First-principles data

According to r²SCAN+rVV10, CaLa2P (R-3m) has a plasma energy of 1.83 eV, an rms band velocity at the Fermi level of 3.57 ×10⁵ m/s, a product of resistivity and mean free path of 56.4 ×10⁻¹⁶ Ω m², a ħω_p,min of 0.25 eV, a maximum plasma frequency of 2.24 eV and a best-axis ρλ of 38.1 ×10⁻¹⁶ Ω m². At the r²SCAN+rVV10 level, EuSnS2 (P21/c) shows a Eu-projected spin moment magnitude from a calculation with spin-orbit coupling of 6.78 Bohr magnetons and a total spin moment M_spin with spin–orbit coupling (SOC) of 6.98 μB per formula unit. According to DFT (r2SCAN), MoNi2B4 (Immm) has a L* value of 74, an a* of 1, a CIELAB yellow-blue coordinate b* of -3 and a chroma C* of 3. According to DFT (r2SCAN), Hf2MnFe (Fm-3m) has an interband ε2 at 0.5 eV of 27, an interband ε2 at 0.75 eV of 36, an interband ε2 at 1 eV of 20, an interband ε2 at 1.25 eV of 15, an interband ε2 at 1.5 eV of 13 and an interband ε2 at 2 eV of 8.0. At the r²SCAN+U level, Na2NiPuO6 (P21/c) shows an E_f of -1.9 eV per atom. According to DFT (r2SCAN), CaRhAu (Imma) has a reflectance (λ = 450 nm) of 55 %, a reflectance (λ = 550 nm) of 61 %, a reflectance (λ = 633 nm) of 63 % and a reflectance (λ = 650 nm) of 64 %. According to DFT (r2SCAN), Na3CeY2S6 (C2/m) has a hull distance of 4 meV per atom, an E_coh per atom of 4.89 eV per atom and a volumetric mass density of 3.42 g/cm^3. At the DFT (r2SCAN) level, Na3AuH4 (Pmn21) shows an E_f of -0.2 eV per atom. At the DFT (r2SCAN) level, CaScZn17 (R3m) shows a closest Zn–Zn contact distance of 2.51 Å, a Sc–Zn nearest-neighbor distance of 2.98 Å and a Ca–Zn nearest-neighbor distance of 3.11 Å. At the DFT (r2SCAN) level, La2Ag3 (Fdd2) shows an E_f of -0.2 eV per atom. At the r²SCAN + SOC level, C19H24N4O3 (P1) shows a band gap Eg including spin-orbit coupling (r2SCAN) of 3.16 eV. According to DFT (r2SCAN), U2Ru3Be (R-3m) has a Fermi-level density of states of 0.99 per eV per atom. According to r²SCAN+rVV10, RbMgBi (P4/nmm) has a mh* (ab plane) of 0.37 m_e and a mh* along c of 6.7 m_e. According to r²SCAN+rVV10, Ba2MnS4 (I4/mmm) has an average atomic basin volume of barium from Bader analysis of 26.0 Å3, an average atomic basin volume of manganese from Bader analysis of 9.3 Å3 and an average atomic basin volume of sulfur from Bader analysis of 27.7 Å3. At the DFT (r2SCAN) level, Y3P2S (P-3m1) shows an Y–P nearest-neighbor distance of 2.76 Å and an Y–S nearest-neighbor distance of 2.86 Å. According to DFT (r2SCAN), LaScZn2Al2 (P-3m1) has a Zn–Al nearest-neighbor distance of 2.55 Å, a Sc–Zn nearest-neighbor distance of 2.93 Å and a La–Al nearest-neighbor distance of 3.35 Å. According to DFT (r2SCAN), Ca2LuBiO6 (P21/c) has a ⟨q_Bader⟩(Ca) of 1.60 e, a ⟨q_Bader⟩(Lu) of 2.20 e, a ⟨q_Bader⟩(Bi) of 2.60 e and a ⟨q_Bader⟩(O) of -1.33 e. According to r²SCAN+rVV10, Y3AlSe2 (Immm) has an average atomic basin volume of yttrium from Bader analysis of 16.9 Å3, an average atomic basin volume of aluminum from Bader analysis of 35.2 Å3 and an average atomic basin volume of selenium from Bader analysis of 31.5 Å3. According to r²SCAN+rVV10 shifted to the HSE06 gap, KHgI (P4/nmm) has a calculated blueshift of the absorption onset from the bandgap of 1.58 eV, a photon energy hν at the 10 per micron onset of direct absorption of 2.66 eV, a direct contribution to the absorption coefficient at 589 nm of 0.00 per μm and a photovoltaic efficiency limit of a 0.5 μm film from direct optical transitions of 3.2 %. At the DFT (r2SCAN) level, Zr4IrC2 (Cmcm) shows a Zr–C nearest-neighbor distance of 2.29 Å and a Zr–Ir nearest-neighbor distance of 2.62 Å. According to DFT (r2SCAN), Sr3Ca4Sn3N2 (Cmmm) has a 400–700 nm absorption cross section per volume of a sphere in water in the small-particle limit of 13 μm²/μm³ and a 700–1350 nm absorption cross section per volume of a sphere in water in the small-particle limit of 4.5 μm²/μm³. At the r²SCAN+rVV10 level, NaLiSnAs2 (C2/m) shows a mh* (∥ b) of 0.21 m_e, a hole mass mh at 18 degrees from [101] of 3.7 m_e and a hole mass mh at 7 degrees from [10−1] of 14 m_e. At the DFT (r2SCAN) level, Sr2Zn5Al (Cmcm) shows an E_f of -0.2 eV per atom. According to DFT (r2SCAN), La3Pt8Sn (R3m) has a La 5d PDOS at EF (states/eV/La atom) of 0.54, a La 4f PDOS at EF (states/eV/La atom) of 0.070, a Pt 5d PDOS at EF (states/eV/Pt atom) of 0.32, a Sn 5s PDOS at EF (states/eV/Sn atom) of 0.031 and a Sn 5p PDOS at EF (states/eV/Sn atom) of 0.64. At the DFT (r2SCAN) level, Sr6La2Al5Ta3O24 (R-3m) shows a mh* (ab plane) of 1.9 m_e. According to DFT (r2SCAN), Sr2GeO4 (Pnma) has an EFG Vzz (Ge) of 3.71 ×10²¹ V/m², an asymmetry parameter of the electric field gradient at Ge of 0.80, a magnitude of CQ(Ge) of 17.6 MHz and a highest NQR transition frequency for Ge of 2.77 MHz. At the DFT (r2SCAN) level, Ti3Co2Al (P4/mmm) shows a plasma energy of 2.65 eV, an rms band velocity at the Fermi level of 2.59 ×10⁵ m/s, a product of resistivity and mean free path of 19.9 ×10⁻¹⁶ Ω m², a ħω_p,min of 2.48 eV, a maximum plasma frequency of 2.74 eV and a best-axis ρλ of 18.6 ×10⁻¹⁶ Ω m². According to r²SCAN+U, Mn2GeO4 (Imma) has a hull distance of 0.0 meV per atom and a volumetric mass density of 5.11 g/cm^3. When it is measured, the density is 5.13 g/cm³ (β, modified spinel, X-ray density, quenched from high pressure, X-ray diffraction). According to DFT (r2SCAN), Pt4CuZn5 (P4/mmm) has a L* value of 83, an a* of 0.00, a CIELAB yellow-blue coordinate b* of 9 and a chroma C* of 9. At the DFT (r2SCAN) level, Bi4FeS7 (C2/m) shows an electron band mass of 0.26 m_e. According to DFT (r2SCAN), Ta3Fe (P21/m) has a calculated band gap including spin-orbit coupling of 0.00 eV. According to r²SCAN + SOC, NaBa4Bi3O12 (Im-3m) has a band gap Eg including spin-orbit coupling (r2SCAN) of 1.15 eV.